DFT results

Al-doped 4H-SiC (N_Al = 10^20.5 cm⁻³, T_growth = 2200 °C, anion share = 1) by VASP (PBEsol) -> log10 of the hole concentration in cm⁻³ 20.50, log₁₀ solid solubility (cm⁻³) 20.70, supersaturation Δμ -0.202 eV